Relaxed structures from a DFT study of NH2 adsorbed on Mo(321) precovered with 3.0 (CH3)3CN per nm²

They can include metastable forms and reference structures, such as a clean host or a free molecule. Learned potentials proposed many of the starting structures, and made any amorphous part.

A slab (C20H47Mo99N6), relaxed in rev-vdW-DF2 with the first 45 atoms held:
172
Lattice="13.6343 0 0 -5.9991 12.2436 0 0 0 25" pbc="T T F"
Mo 0 0 6
Mo 2.363 1.36 6
Mo 4.727 2.721 6
Mo 7.09 4.081 6
Mo 9.453 5.442 6
Mo -1.818 6.802 6
Mo 0.545 8.162 6
Mo 2.909 9.523 6
Mo 5.272 10.883 6
Mo 9.271 0.291 6.841
Mo 11.635 1.652 6.841
Mo 0.364 3.012 6.841
Mo 2.727 4.373 6.841
Mo 5.09 5.733 6.841
Mo 7.453 7.093 6.841
Mo -3.818 8.454 6.841
Mo -1.454 9.814 6.841
Mo 0.909 11.175 6.841
Mo 4.908 0.583 7.683
Mo 7.272 1.943 7.683
Mo 9.635 3.304 7.683
Mo -1.636 4.664 7.683
Mo 0.727 6.025 7.683
Mo 3.09 7.385 7.683
Mo 5.454 8.745 7.683
Mo 7.817 10.106 7.683
Mo -3.454 11.466 7.683
Mo 0.545 0.875 8.525
Mo 2.909 2.235 8.525
Mo 5.272 3.595 8.525
Mo 7.635 4.956 8.525
Mo 9.998 6.316 8.525
Mo -1.272 7.677 8.525
Mo 1.091 9.037 8.525
Mo 3.454 10.397 8.525
Mo 5.817 11.758 8.525
Mo 9.817 1.166 9.366
Mo 12.18 2.526 9.366
Mo 0.909 3.887 9.366
Mo 3.272 5.247 9.366
Mo 5.636 6.608 9.366
Mo 7.999 7.968 9.366
Mo -3.272 9.328 9.366
Mo -0.909 10.689 9.366
Mo 1.454 12.049 9.366
Mo 3.107 0.115 10.214
Mo 5.453 1.462 10.236
Mo 7.811 2.841 10.219
Mo 10.174 4.19 10.215
Mo -1.099 5.558 10.209
Mo 1.267 6.907 10.202
Mo 3.645 8.263 10.228
Mo 6.007 9.639 10.218
Mo -5.253 11.003 10.223
Mo -3.06 7.224 11.046
Mo 1.684 9.931 11.035
Mo 12.396 0.426 11.067
Mo 1.122 1.77 11.063
Mo 3.481 3.135 11.093
Mo 5.832 4.49 11.067
Mo 8.198 5.84 11.084
Mo -0.709 8.574 11.064
Mo 4.015 11.28 11.068
Mo 8.024 0.69 11.916
Mo 10.356 2.052 11.85
Mo -0.935 3.437 11.896
Mo 1.447 4.771 11.853
Mo 3.811 6.131 11.905
Mo 6.185 7.484 11.91
Mo 8.559 8.845 11.894
Mo -2.709 10.237 11.911
Mo -0.319 11.578 11.884
Mo 1.838 7.789 12.741
Mo 6.555 10.539 12.749
Mo 6.106 2.344 12.781
Mo 8.401 3.735 12.79
Mo 10.752 5.067 12.754
Mo -0.532 6.454 12.764
Mo 4.217 9.125 12.807
Mo -4.704 11.844 12.769
Mo 3.674 1.02 12.852
Mo -0.115 9.426 13.435
Mo 12.901 1.274 13.454
Mo 1.528 2.667 13.512
Mo 3.979 3.951 13.534
Mo 8.787 6.693 13.453
Mo 4.6 12.163 13.463
Mo 6.293 5.31 13.599
Mo -2.566 8.063 13.58
Mo 2.202 10.762 13.564
Mo 8.664 1.501 14.246
Mo 6.744 8.269 14.217
Mo -2.091 10.949 14.233
Mo 6.164 0.096 14.29
Mo -0.378 4.285 14.324
Mo 1.896 5.656 14.309
Mo 4.25 6.899 14.332
Mo -4.668 9.643 14.253
Mo 10.883 2.893 14.354
N 3.255 2.237 14.558
N 6.062 6.608 15.319
N -2.898 9.39 15.335
N 1.987 12.026 15.311
N -1.541 3.572 15.795
H 5.541 2.277 15.927
N 2.824 6.678 15.949
H -3.284 12.123 15.941
C 3.373 1.966 16.015
H 4.994 0.529 16.072
H 1.401 1.038 16.102
H 8.561 6.853 16.131
H 3.004 9.565 16.056
H 4.543 11.461 16.109
H 8.207 5.107 16.245
H 2.351 7.544 16.223
C 2.433 0.835 16.428
C 4.811 1.594 16.39
H -2.959 6.915 16.386
H -1.269 7.45 16.441
H 1.926 3.488 16.536
H 3.607 4.064 16.474
H 1.294 9.701 16.558
H 5.896 4.313 16.731
C 8.016 6.086 16.715
C 6.515 6.393 16.719
C 2.431 11.569 16.657
H 10.037 0.786 16.807
C 2.967 3.228 16.784
H 3.055 6.156 16.799
C -2.691 9.056 16.769
H -0.666 9.841 16.793
C 2.316 10.042 16.778
C -2.262 7.593 16.9
C 3.902 11.94 16.875
H 6.685 8.55 17.071
H 8.817 8.706 17.103
H 12.084 1.283 17.156
H 9.982 2.926 17.335
C -1.534 3.469 17.261
H 0.059 1.997 17.384
C 5.811 5.201 17.374
C -1.589 9.929 17.384
H -4.295 10.376 17.441
H -1.884 10.988 17.413
H 2.456 0.683 17.52
H 4.961 1.59 17.482
H 0.415 4.407 17.544
H 10.305 4.664 17.52
C 6.203 7.667 17.523
H 5.117 7.851 17.529
C -4.005 9.316 17.52
H 7.62 1.103 17.622
H 4.749 5.412 17.554
H -0.948 5.545 17.57
C 7.574 0.007 17.732
C -0.998 2.084 17.664
H 8.429 6.078 17.737
H 0.526 11.934 17.653
C 10.668 3.662 17.785
H 2.593 9.713 17.794
H 3.057 3.084 17.873
C -0.624 4.544 17.874
H 4.254 11.603 17.864
H -2.207 7.304 17.962
H 6.274 4.974 18.347
H -1.375 9.607 18.416
H 6.554 7.577 18.564
H -3.903 9.065 18.588
H 1.937 11.987 18.738
H 12.554 1.94 18.754
H 10.63 3.55 18.881
H -0.646 4.485 18.975

A slab (C20H47Mo99N6), relaxed in rev-vdW-DF2 with the first 45 atoms held:
172
Lattice="13.6343 0 0 -5.9991 12.2436 0 0 0 25" pbc="T T F"
Mo 0 0 6
Mo 2.363 1.36 6
Mo 4.727 2.721 6
Mo 7.09 4.081 6
Mo 9.453 5.442 6
Mo -1.818 6.802 6
Mo 0.545 8.162 6
Mo 2.909 9.523 6
Mo 5.272 10.883 6
Mo 9.271 0.291 6.841
Mo 11.635 1.652 6.841
Mo 0.364 3.012 6.841
Mo 2.727 4.373 6.841
Mo 5.09 5.733 6.841
Mo 7.453 7.093 6.841
Mo -3.818 8.454 6.841
Mo -1.454 9.814 6.841
Mo 0.909 11.175 6.841
Mo 4.908 0.583 7.683
Mo 7.272 1.943 7.683
Mo 9.635 3.304 7.683
Mo -1.636 4.664 7.683
Mo 0.727 6.025 7.683
Mo 3.09 7.385 7.683
Mo 5.454 8.745 7.683
Mo 7.817 10.106 7.683
Mo -3.454 11.466 7.683
Mo 0.545 0.875 8.525
Mo 2.909 2.235 8.525
Mo 5.272 3.595 8.525
Mo 7.635 4.956 8.525
Mo 9.998 6.316 8.525
Mo -1.272 7.677 8.525
Mo 1.091 9.037 8.525
Mo 3.454 10.397 8.525
Mo 5.817 11.758 8.525
Mo 9.817 1.166 9.366
Mo 12.18 2.526 9.366
Mo 0.909 3.887 9.366
Mo 3.272 5.247 9.366
Mo 5.636 6.608 9.366
Mo 7.999 7.968 9.366
Mo -3.272 9.328 9.366
Mo -0.909 10.689 9.366
Mo 1.454 12.049 9.366
Mo 3.107 0.116 10.217
Mo 5.452 1.463 10.236
Mo 7.809 2.84 10.219
Mo 10.172 4.186 10.211
Mo -1.099 5.559 10.207
Mo 1.268 6.909 10.197
Mo 3.647 8.265 10.229
Mo 6.009 9.639 10.222
Mo -5.253 11.002 10.228
Mo -3.066 7.218 11.03
Mo 1.682 9.932 11.037
Mo 12.396 0.422 11.069
Mo 1.121 1.769 11.062
Mo 3.48 3.137 11.094
Mo 5.83 4.494 11.068
Mo 8.195 5.84 11.081
Mo -0.709 8.577 11.061
Mo 4.017 11.28 11.072
Mo 1.448 4.773 11.847
Mo 8.021 0.692 11.915
Mo 10.357 2.047 11.851
Mo -0.937 3.433 11.892
Mo 3.812 6.136 11.905
Mo 6.188 7.488 11.915
Mo 8.563 8.847 11.902
Mo -2.709 10.239 11.905
Mo -0.321 11.574 11.896
Mo 10.75 5.062 12.744
Mo -0.537 6.447 12.746
Mo 1.833 7.795 12.733
Mo 6.1 2.344 12.78
Mo 8.4 3.735 12.782
Mo 4.212 9.131 12.81
Mo 6.568 10.532 12.763
Mo -4.696 11.838 12.784
Mo 3.668 1.035 12.86
Mo 12.898 1.273 13.455
Mo 1.522 2.672 13.507
Mo 3.973 3.96 13.537
Mo 8.783 6.686 13.451
Mo -2.564 8.047 13.537
Mo -0.106 9.421 13.458
Mo 4.606 12.165 13.47
Mo 6.284 5.318 13.6
Mo 2.195 10.777 13.579
Mo 8.666 1.518 14.234
Mo 6.764 8.27 14.231
Mo -2.1 10.958 14.222
Mo 6.154 0.111 14.296
Mo -0.382 4.296 14.314
Mo 1.896 5.662 14.301
Mo 4.239 6.925 14.33
Mo -4.632 9.615 14.28
Mo 10.891 2.901 14.361
N 3.24 2.259 14.567
N 6.038 6.617 15.322
N -2.793 9.299 15.298
N 1.979 12.046 15.307
N -1.565 3.639 15.797
N 2.764 6.775 15.915
H -0.799 7.462 15.937
H -3.35 12.157 15.912
C 3.323 1.993 16.028
H 5.489 2.341 16.016
H 8.564 6.3 16.038
H -0.239 9.159 15.998
H 4.974 0.585 16.092
H 1.347 1.082 16.095
H 2.295 7.662 16.118
H 4.109 10.48 16.119
H 7.817 4.697 16.246
H 4.532 12.214 16.227
C 2.377 0.86 16.419
C 4.756 1.634 16.439
H 1.83 3.47 16.533
H 3.486 4.11 16.484
H -3.113 6.892 16.504
C -0.851 8.396 16.52
C -2.299 8.888 16.642
C 7.876 5.712 16.672
C 6.495 6.365 16.715
H 1.8 9.703 16.686
C 3.935 11.405 16.693
C 2.443 11.771 16.696
C 2.878 3.249 16.789
H 2.951 6.297 16.801
H 5.461 4.471 16.884
H 7.215 8.419 16.966
H 8.723 1.649 17.083
C -3.156 7.75 17.191
C -1.555 3.635 17.265
H 9.432 8.07 17.291
C 1.656 10.606 17.299
H 0.581 10.834 17.325
H -1.741 10.908 17.26
H 11.89 1.466 17.378
H -0.064 2.05 17.399
H 9.957 3.165 17.374
H 2.397 0.686 17.506
C 8.213 0.786 17.544
H 4.867 1.603 17.535
H 0.41 4.579 17.46
H 10.332 4.9 17.451
C 5.573 5.398 17.462
H -0.955 5.718 17.45
C 6.531 7.707 17.465
H -0.396 8.225 17.511
H 5.527 8.16 17.48
H 7.142 1.022 17.613
H 4.584 5.838 17.645
C -2.37 10.075 17.611
H 8.311 5.65 17.682
H -3.405 10.438 17.7
H 4.311 11.26 17.72
C -1.081 2.257 17.758
C 10.66 3.907 17.778
C -0.623 4.732 17.802
H 2.961 3.111 17.879
H -2.792 7.428 18.181
H 1.995 10.395 18.326
H 6.009 5.144 18.442
H 6.876 7.573 18.503
H 8.611 0.659 18.563
H -2.018 9.776 18.611
H -1.079 2.221 18.859
H 10.621 3.864 18.879
H -0.625 4.735 18.905

A slab (C20H47Mo99N6), relaxed in rev-vdW-DF2 with the first 45 atoms held:
172
Lattice="13.6343 0 0 -5.9991 12.2436 0 0 0 25" pbc="T T F"
Mo 0 0 6
Mo 2.363 1.36 6
Mo 4.727 2.721 6
Mo 7.09 4.081 6
Mo 9.453 5.442 6
Mo -1.818 6.802 6
Mo 0.545 8.162 6
Mo 2.909 9.523 6
Mo 5.272 10.883 6
Mo 9.271 0.291 6.841
Mo 11.635 1.652 6.841
Mo 0.364 3.012 6.841
Mo 2.727 4.373 6.841
Mo 5.09 5.733 6.841
Mo 7.453 7.093 6.841
Mo -3.818 8.454 6.841
Mo -1.454 9.814 6.841
Mo 0.909 11.175 6.841
Mo 4.908 0.583 7.683
Mo 7.272 1.943 7.683
Mo 9.635 3.304 7.683
Mo -1.636 4.664 7.683
Mo 0.727 6.025 7.683
Mo 3.09 7.385 7.683
Mo 5.454 8.745 7.683
Mo 7.817 10.106 7.683
Mo -3.454 11.466 7.683
Mo 0.545 0.875 8.525
Mo 2.909 2.235 8.525
Mo 5.272 3.595 8.525
Mo 7.635 4.956 8.525
Mo 9.998 6.316 8.525
Mo -1.272 7.677 8.525
Mo 1.091 9.037 8.525
Mo 3.454 10.397 8.525
Mo 5.817 11.758 8.525
Mo 9.817 1.166 9.366
Mo 12.18 2.526 9.366
Mo 0.909 3.887 9.366
Mo 3.272 5.247 9.366
Mo 5.636 6.608 9.366
Mo 7.999 7.968 9.366
Mo -3.272 9.328 9.366
Mo -0.909 10.689 9.366
Mo 1.454 12.049 9.366
Mo 3.107 0.115 10.213
Mo 5.453 1.462 10.236
Mo 7.811 2.841 10.219
Mo 10.174 4.191 10.215
Mo -1.099 5.559 10.21
Mo 1.266 6.908 10.202
Mo 3.645 8.263 10.229
Mo 6.006 9.639 10.218
Mo -5.253 11.003 10.223
Mo -3.06 7.225 11.047
Mo 1.684 9.931 11.036
Mo 12.395 0.427 11.067
Mo 1.122 1.771 11.062
Mo 3.481 3.136 11.093
Mo 5.832 4.491 11.066
Mo 8.198 5.84 11.085
Mo -0.709 8.575 11.065
Mo 4.015 11.28 11.068
Mo 8.024 0.691 11.916
Mo 10.356 2.053 11.85
Mo -0.936 3.438 11.896
Mo 1.446 4.772 11.853
Mo 3.81 6.131 11.906
Mo 6.185 7.485 11.91
Mo 8.558 8.846 11.894
Mo -2.709 10.238 11.911
Mo -0.319 11.579 11.884
Mo 1.838 7.79 12.742
Mo 6.554 10.54 12.749
Mo 6.106 2.345 12.781
Mo 8.401 3.736 12.79
Mo 10.752 5.069 12.755
Mo -0.533 6.456 12.765
Mo 4.217 9.125 12.807
Mo -4.705 11.845 12.768
Mo 3.673 1.022 12.851
Mo -0.116 9.428 13.436
Mo 12.9 1.275 13.454
Mo 1.527 2.668 13.511
Mo 3.979 3.952 13.534
Mo 8.788 6.695 13.455
Mo 4.6 12.163 13.463
Mo 6.293 5.311 13.598
Mo -2.568 8.066 13.583
Mo 2.201 10.763 13.564
Mo 8.663 1.502 14.245
Mo 6.743 8.271 14.216
Mo -2.092 10.951 14.232
Mo 6.163 0.099 14.291
Mo -0.379 4.285 14.325
Mo 1.896 5.657 14.309
Mo 4.251 6.9 14.333
Mo -4.669 9.646 14.253
Mo 10.883 2.892 14.353
N 3.252 2.24 14.557
N 6.065 6.608 15.318
N -2.903 9.402 15.34
N 1.986 12.028 15.311
N -1.541 3.57 15.795
H 5.534 2.261 15.938
H -3.325 12.135 15.93
C 3.364 1.967 16.014
N 2.826 6.675 15.951
H 4.974 0.516 16.065
H 1.379 1.068 16.096
H 8.566 6.863 16.125
H 2.971 9.56 16.067
H 4.54 11.434 16.096
H 8.218 5.116 16.235
H 2.354 7.54 16.229
C 2.408 0.847 16.422
C 4.796 1.58 16.393
H -2.93 6.935 16.413
H 1.933 3.505 16.536
H 3.621 4.062 16.474
H -1.249 7.5 16.462
H 1.267 9.723 16.581
H 5.916 4.309 16.725
C 8.025 6.093 16.708
C 6.522 6.392 16.716
C 2.433 11.575 16.658
H 10.061 0.771 16.786
C 2.971 3.233 16.784
H 3.059 6.151 16.799
C -2.698 9.082 16.778
H -0.691 9.915 16.806
C 2.296 10.052 16.791
C -2.243 7.629 16.921
C 3.91 11.928 16.863
H 6.68 8.55 17.072
H 8.815 8.695 17.106
H 12.093 1.291 17.171
H 9.981 2.921 17.333
C -1.539 3.477 17.261
H 0.062 2.015 17.409
C 5.826 5.196 17.369
C -1.617 9.981 17.394
H -4.33 10.377 17.431
H -1.937 11.033 17.423
H 2.426 0.691 17.514
H 4.942 1.566 17.484
H 0.403 4.43 17.54
H 10.291 4.663 17.501
C 6.204 7.663 17.524
H 5.118 7.84 17.532
C -4.02 9.323 17.52
H 7.651 1.129 17.611
H 4.763 5.4 17.551
H -0.968 5.559 17.555
C 7.593 0.035 17.733
C -0.999 2.099 17.679
H 8.439 6.085 17.729
H 0.54 11.975 17.664
C 10.66 3.667 17.778
H 2.577 9.726 17.807
H 3.059 3.087 17.873
C -0.638 4.562 17.868
H 4.264 11.592 17.852
H -2.181 7.35 17.985
H 6.291 4.97 18.342
H -1.398 9.665 18.427
H 6.559 7.573 18.563
H -3.919 9.084 18.592
H 1.96 12.02 18.738
H 12.544 1.962 18.769
H 10.618 3.565 18.875
H -0.66 4.512 18.969

A slab (C20H45Mo99N5), relaxed in rev-vdW-DF2 with the first 45 atoms held:
169
Lattice="13.6343 0 0 -5.9991 12.2436 0 0 0 25" pbc="T T F"
Mo 0 0 6
Mo 2.363 1.36 6
Mo 4.727 2.721 6
Mo 7.09 4.081 6
Mo 9.453 5.442 6
Mo -1.818 6.802 6
Mo 0.545 8.162 6
Mo 2.909 9.523 6
Mo 5.272 10.883 6
Mo 9.271 0.291 6.841
Mo 11.635 1.652 6.841
Mo 0.364 3.012 6.841
Mo 2.727 4.373 6.841
Mo 5.09 5.733 6.841
Mo 7.453 7.093 6.841
Mo -3.818 8.454 6.841
Mo -1.454 9.814 6.841
Mo 0.909 11.175 6.841
Mo 4.908 0.583 7.683
Mo 7.272 1.943 7.683
Mo 9.635 3.304 7.683
Mo -1.636 4.664 7.683
Mo 0.727 6.025 7.683
Mo 3.09 7.385 7.683
Mo 5.454 8.745 7.683
Mo 7.817 10.106 7.683
Mo -3.454 11.466 7.683
Mo 0.545 0.875 8.525
Mo 2.909 2.235 8.525
Mo 5.272 3.595 8.525
Mo 7.635 4.956 8.525
Mo 9.998 6.316 8.525
Mo -1.272 7.677 8.525
Mo 1.091 9.037 8.525
Mo 3.454 10.397 8.525
Mo 5.817 11.758 8.525
Mo 9.817 1.166 9.366
Mo 12.18 2.526 9.366
Mo 0.909 3.887 9.366
Mo 3.272 5.247 9.366
Mo 5.636 6.608 9.366
Mo 7.999 7.968 9.366
Mo -3.272 9.328 9.366
Mo -0.909 10.689 9.366
Mo 1.454 12.049 9.366
Mo 3.109 0.115 10.214
Mo 5.456 1.462 10.238
Mo 7.814 2.84 10.219
Mo 10.177 4.191 10.216
Mo -1.088 5.556 10.215
Mo 1.269 6.911 10.205
Mo 3.643 8.269 10.219
Mo 6.009 9.641 10.217
Mo -5.251 11.006 10.224
Mo -3.058 7.224 11.046
Mo 1.681 9.933 11.034
Mo 12.396 0.428 11.067
Mo 1.123 1.778 11.068
Mo 3.488 3.134 11.097
Mo 5.841 4.488 11.073
Mo 8.201 5.84 11.083
Mo -0.712 8.576 11.066
Mo 4.017 11.283 11.065
Mo 8.026 0.693 11.917
Mo 10.358 2.053 11.851
Mo -0.93 3.439 11.904
Mo 1.476 4.792 11.905
Mo 3.829 6.136 11.888
Mo 6.189 7.489 11.905
Mo 8.562 8.847 11.892
Mo -2.708 10.24 11.917
Mo -0.319 11.579 11.889
Mo 1.834 7.816 12.741
Mo 6.558 10.543 12.747
Mo 6.108 2.342 12.791
Mo 8.403 3.737 12.795
Mo 10.754 5.07 12.753
Mo -0.547 6.468 12.773
Mo 4.211 9.148 12.78
Mo -4.7 11.848 12.771
Mo 3.674 1.019 12.865
Mo 8.781 6.691 13.449
Mo -0.12 9.429 13.441
Mo 12.902 1.274 13.461
Mo 1.525 2.642 13.525
Mo 3.997 3.921 13.545
Mo 4.602 12.166 13.463
Mo 6.309 5.309 13.596
Mo -2.567 8.065 13.585
Mo 2.209 10.768 13.557
Mo 1.935 5.631 14.229
Mo 6.737 8.266 14.203
Mo -4.668 9.638 14.249
Mo -2.093 10.952 14.245
Mo 6.165 0.089 14.292
Mo 8.66 1.492 14.251
Mo 10.883 2.892 14.349
Mo -0.389 4.277 14.329
Mo 4.202 6.896 14.252
N 3.247 2.232 14.579
N 5.975 6.644 15.299
N -2.907 9.384 15.335
N 1.985 12.012 15.309
N -1.544 3.574 15.795
C 3.339 1.982 16.043
H 5.481 2.463 16.032
H 2.947 9.496 16.038
H -3.134 12.088 15.998
H 5.075 0.69 16.118
H 1.446 0.892 16.078
H 4.528 11.399 16.092
C 2.479 0.784 16.444
H 8.416 6.664 16.392
H -3.106 6.91 16.366
H -1.39 7.363 16.437
C 4.789 1.722 16.459
H 1.72 3.318 16.549
H 3.298 4.122 16.462
H 7.831 4.987 16.469
H 1.248 9.677 16.52
C 2.42 11.525 16.65
C 6.276 6.484 16.747
H 10.045 0.717 16.824
C 2.788 3.205 16.79
C -2.74 9.029 16.77
C 2.272 9.999 16.753
H 5.431 4.495 16.888
C 7.717 5.989 16.914
C -2.378 7.548 16.891
H 6.673 8.635 16.949
H -0.682 9.712 16.852
C 3.895 11.872 16.87
H 12.053 1.278 17.142
H 8.759 8.724 17.053
H 9.952 2.887 17.279
C -1.572 3.462 17.26
H 4.285 5.804 17.293
H 0.025 1.989 17.393
C 5.33 5.469 17.386
C 6.067 7.848 17.43
H 5.011 8.152 17.352
C -1.617 9.85 17.413
H -4.33 10.386 17.41
H -1.858 10.924 17.43
H 2.476 0.654 17.539
H 10.239 4.633 17.464
C -4.062 9.32 17.492
H 7.634 1.064 17.63
H 4.902 1.7 17.555
H 0.359 4.427 17.595
H -1.024 5.541 17.614
H 0.517 11.912 17.644
C 12.598 2.076 17.663
C 10.613 3.638 17.744
C 1.572 12.211 17.729
H 2.527 9.655 17.769
H 2.901 3.098 17.881
C -0.689 4.54 17.905
H 4.246 11.51 17.851
H 8.004 5.942 17.977
H -2.344 7.248 17.951
H 5.559 5.343 18.456
H 6.344 7.806 18.495
H -1.448 9.523 18.453
H -3.993 9.063 18.562
H 1.927 11.931 18.733
H 12.502 1.925 18.75
H 10.546 3.528 18.838
H -0.73 4.462 19.004
